MoCrO3 [R3c] | r2SCAN+U | net magnetic moment μ: 0.00 μB/atom